Computed values

MoZrSi [Pnma, No. 62] by r²SCAN => density 7.07 g/cm³, cohesive energy 6.09 eV/atom, states at Fermi level 0.42 per eV per atom
CaYPd4Au2 [I4/mmm] by r²SCAN => density 11.15 g/cm³, energy above competing phases 3 meV/atom, cohesive energy 4.46 eV/atom, states at Fermi level 0.18 per eV per atom
KIO3 [R3, No. 146] by r²SCAN => density 4.00 g/cm³, cohesive energy 3.12 eV/atom; vs measured: KIO3 (P1): density = 3.99 g/cm³
PdPbF8 [P-1, No. 2] by r2SCAN+rVV10 => density 6.05 g/cm³, energy above competing phases 19 meV/atom, cohesive energy 3.19 eV/atom